DFT results

| compound | space group | case | method | remark | overall reaction energy, normalized per atom removed [eV] |
|---|---|---|---|---|---|
| GaF3(01-12) slab at its fivefold-coordinated site | - | reaction Ga* + 3 F* + 2 CH3SH(g) → Ga vacancy + GaF(SCH3)2(g) + 2 HF(g) at a top Ga atom (originally bonded to 5 F), 2.01 nm² cell | RPBE//r2SCAN+rVV10 | r2SCAN+rVV10 missed its lab check on which materials etch | 1.94 |
| HfF4(100) surface with one added formula unit of HfF4 | - | reaction Hf* + 4 F* + 4 SiH4(g) → HfH4(g) + 4 SiH3F(g) at the added Hf atom (originally bonded to 6 F), 1.52 nm² cell | r2SCAN+rVV10 | this method missed its lab check on which materials etch | 7.12 |
| α-AlF3(01-12) at its sixfold-coordinated site | - | reaction Al* + 3 F* + PEt3(g) → Al vacancy + AlF3(PEt3)(g) at a top Al atom (originally bonded to 6 F), 1.92 nm² cell | HSE06-D3(BJ)//r2SCAN+rVV10 | not checked against measurements | 3.52 |
| fluorinated monoclinic HfO2(-111) surface at a F coverage of 18.3 nm⁻² | - | reaction Hf* + 4 F* + 3 Ga(NMe2)3(g) → Hf vacancy + HfF(NMe2)3(g) + 3 GaF(NMe2)2(g) at a top Hf atom (originally bonded to 6 F; already out on the surface, 6.3 Å from its lattice site), in a rebuilt form of the surface, 1.31 nm² cell | rev-vdW-DF2//r2SCAN+rVV10 | r2SCAN+rVV10 missed its lab check on which materials etch; the last uptake includes an O atom's return to its site; the surface has many rebuilt forms, and lower ones may exist; the surface is metastable, as it has a lower form | 3.24 |
| bulk PbF2 | Fm-3m | etch reaction PbF2(s) + 2 HCOOH(g) → Pb(HCOO)2(g) + 2 HF(g) | RPBE//r2SCAN+rVV10 | only r2SCAN+rVV10 has a lab check's verdict | 1.28 |
| LaCl3(10-10) | - | reaction La* + 3 Cl* + 3 HI(g) → La vacancy + LaI3(g) + 3 HCl(g) at a top La atom (originally bonded to 8 Cl), 1.96 nm² cell | RPBE//r2SCAN+rVV10 | r2SCAN+rVV10 missed its lab check on which materials etch | 2.37 |
| SnF4 bulk phase | I4/mmm | etch reaction SnF4(s) + 2 NMe3(g) → SnF4(NMe3)2(g) | ωB97M-V//r2SCAN+rVV10 | only r2SCAN+rVV10 has a lab check's verdict | -0.97 |
| ZrF4 in the amorphous phase | - | reaction Zr* + 4 F* + TMEDA(g) → Zr vacancy + ZrF4(TMEDA)(g) (TMEDA = tetramethylethylenediamine) at a top Zr atom (originally bonded to 6 F), 1.39 nm² cell | rev-vdW-DF2//r2SCAN+rVV10 | not checked against measurements; one site of one small amorphous model | 0.63 |
| amorphous HfOF2 | - | reaction Hf* + 4 F* + SiH4(g) → Hf vacancy + HfHF3(g) + SiH3F(g) at a top Hf atom (originally bonded to 6 F), 1.39 nm² cell | HSE06-D3(BJ)//r2SCAN+rVV10 | r2SCAN+rVV10 missed its lab check on which materials etch; one site of one small amorphous model | 3.50 |
| SrF2(111) | - | reaction Sr* + 2 F* + 2 iPrOH(g) → Sr vacancy + Sr(OiPr)2(g) + 2 HF(g) at a top Sr atom (originally bonded to 7 F), 1.29 nm² cell | RPBE//r2SCAN+rVV10 | r2SCAN+rVV10 missed its lab check on which materials etch | 6.52 |
| ZnF2(110) | - | reaction Zn* + 2 F* + Hdmae(g) → Zn vacancy + ZnF(dmae)(g) + HF(g) (dmae = 2-dimethylaminoethoxide) at a top Zn atom (originally bonded to 5 F), 1.65 nm² cell | HSE06-D3(BJ)//r2SCAN+rVV10 | r2SCAN+rVV10 missed its lab check on which materials etch | 3.29 |
| elemental Ni in bulk form | Fm-3m | etch reaction Ni(s) + 2 HCl(g) + 2 NH3(g) → NiCl2(NH3)2(g) + H2(g) | r2SCAN+rVV10 | another spin state is close in energy | -1.39 |